Calculations on rhombohedral In3Ga2P3Sb2 (space group R3m) (+2% uniaxial strain along [1-100]) with r²SCAN yield a V/N of 27 Å³/atom.